At the HSE06 level, K₂Li₂TiSe₄ (potassium lithium titanium selenide) (C222) shows a calculated lowest direct bandgap of 2.804 eV and a harmonic mean of the directional hole effective masses of 0.856 m_e.

At the HSE06 level, the Ru-Sn compound RuSn₂ (I4/mcm) (+1.6% biaxial strain in the (100) plane, other dimensions held) shows a calculated VBM–CBM gap of 0.0 eV.

At the HSE06 level, the Mo-Ir compound MoIr (P6̄m2) shows a wavenumber of the lowest-lying optical phonon at the Brillouin zone centre (negative if imaginary) of 166.0 cm⁻¹.

According to PBEsol, NbVB₈ (niobium vanadium boride) (C2/m) (remark: without LO-TO splitting) has a top zone-centre optical mode of 890 cm⁻¹.

According to SOGGA11, the Cu-Ag-In compound CuAg₃In₂ (P2/m) has an E_f of 0.0 eV per atom.

At the GFN1-xTB (tight binding) level, rutile-type RuO₂ (-0.75% biaxial strain in the (001) plane) shows a wavenumber of the lowest-lying optical phonon at the Brillouin zone centre (negative if imaginary) of 155.3 cm⁻¹.

At the PBEsol level, InY4Ga3 (P4/mmm) shows a C33 of 87.11 GPa, a C44 of 53.67 GPa, a Hill-averaged Poisson ratio of 0.301, a v_L (polycrystal) of 4.245 km s⁻¹, a v_t (polycrystal) of 2.265 km s⁻¹ and a Debye temperature from elastic constants of 265.5 K.

At the PBEsol level, ZrCuSi₂ (zirconium copper silicide) (P4/nmm) shows a wavenumber of the lowest-lying optical phonon at the Brillouin zone centre (negative if imaginary) of 143.2 cm⁻¹.

According to HSE06, SrLaCuGa (F-43m) has a bulk modulus B_0 of 42 GPa.

At the PBEsol level, Rb₄Li₄TeSe₃ (I4mm) shows a harmonic mean of the directional hole effective masses of 0.846 m_e, a Voigt–Reuss–Hill shear modulus of 13.24 GPa, a Hill-averaged Young's modulus of 33.08 GPa, a maximum zone-centre vibrational frequency of the computational cell of 363.4 cm⁻¹, an alloy formation enthalpy from the P4/nmm parent compounds RbLiTe and RbLiSe of 9.726 meV per atom and a Hill-averaged Poisson ratio of 0.249.

At the SOGGA level, Rb₂CdCl₂Br₂ (I4/mmm) shows a bulk modulus B_0 of 20 GPa.

At the HSE06 level, CaLaCd₂Si₂ (calcium lanthanum cadmium silicide) (Imm2) shows a calculated VBM–CBM gap of 0.0 eV.

According to PBEsol, the Mo-Rh-Pt compound Mo₄Rh₃Pt (Fmm2) has a V/N of 14 Å³ per atom.

At the optB88-vdW level, the Ir-Pt-Cu-Al compound IrPtCu₂Al₄ (P3m1) (remark: doubtful: it includes the strain energy of another functional's geometry) shows an E_f of -0.6 eV per atom.

At the MACE-MPA-0 (machine-learned potential) level, YSbO₃ (R3m) shows a Voigt–Reuss–Hill shear modulus of 26.95 GPa, a Hill-averaged Young's modulus of 71.80 GPa, a maximum zone-centre vibrational frequency of the computational cell of 678.6 cm⁻¹, a Hill-averaged Poisson ratio of 0.332, a v_L (polycrystal) of 4.791 km s⁻¹ and a v_t (polycrystal) of 2.401 km s⁻¹.

At the HSE06+BSE level, perovskite BiInO₃ (Pna2₁) (+2.4% biaxial strain in the (001) plane) shows a refractive index at λ = 589 nm from the Bethe–Salpeter equation of 2.580.

According to r²SCAN-L, Al4NSb3 (I-42m) (+4.5% uniaxial strain along [110], other dimensions held) (remark: doubtful: the gap is so narrow that the bands may be crossed or inverted) has a calculated lowest direct bandgap of 0.385 eV.

At the r²SCAN level, GeSi₂ (Imm2) (remark: without LO-TO splitting) shows a top zone-centre optical mode of 486 cm⁻¹.

According to HSE06, PtSi₄C₄Sn (P3m1) (remark: without LO-TO splitting) has a top zone-centre optical mode of 928 cm⁻¹.

According to HSE03, Si₃Te₄ (R3̄m) has a calculated VBM–CBM gap of 0.0 eV.

At the r²SCAN level, the La-Ag-In-Ga compound LaAgInGa₂ (Imm2) shows an electrical resistivity at 300 K of 26 μΩ-cm.

At the vdW-DF-C09 level, Na₂AlGaTe₄ (sodium aluminum gallium telluride) (I4̄2m) shows an E_f of -0.7 eV per atom.

At the r²SCAN level, the Nb-Ti-Ru compound NbTi₂Ru₃ (P4/mmm) (on the lattice of ZrTi2Ru3) shows an average nearest-neighbour interatomic distance of 2.701 Å and a ⟨d_NN⟩ (Nb site, 14-fold coordination) of 2.924 Å.

According to r²SCAN+D3(BJ), gamma-InSe (-1.5% uniaxial strain along [1-100]) has an E_strain of 1.284 meV per atom and a uniaxial stress (tension positive) of -0.905 GPa.

According to HSE06, Cd₂Zn₃S₄Se (I4̄m2) (on the lattice of Mg2Zn3S4Se) has a calculated lowest direct bandgap of 2.452 eV.

According to r²SCAN+SOC, TaWSi₂C₄ (P3m1) has a calculated VBM–CBM gap of 0.0 eV.

According to PET-MAD-S 1.6 (machine-learned potential), Ra₄AsP₃H₄ (R3m) has a C44 of 19.56 GPa, a maximum zone-centre vibrational frequency of the computational cell of 2212 cm⁻¹, an alloy formation enthalpy from the R3m parent compounds RaAsH and RaPH of 3.108 meV per atom, a Hill-averaged Poisson ratio of 0.350, a v_L (polycrystal) of 2.841 km s⁻¹ and a v_t (polycrystal) of 1.365 km s⁻¹.

According to HSEsol+SOC, InGa₃P₃Sb (P3m1) (+1.6% biaxial strain in the (11-20) plane, other dimensions held) (remark: doubtful: the gap is so narrow that the bands may be crossed or inverted) has a calculated lowest direct bandgap of 0.092 eV.

According to OFR2, SnGe₂Se₆ (C2/c) has a calculated lowest direct bandgap of 1.339 eV.

According to r²SCAN+D4, CdZn₄Te₅ (cadmium zinc telluride) (R3m) has an average high-frequency dielectric constant of 7.740 and a direction-averaged n(0) of 2.782.

At the vdW-DF level, Sr2IrRhN2 (Pmmm) shows a wavenumber of the lowest-lying optical phonon at the Brillouin zone centre (negative if imaginary) of 65.72 cm⁻¹.

According to LDA, La₃Al₄Ge₂ (lanthanum aluminum germanide) (P6̄2m) has an E_f of -0.6 eV per atom.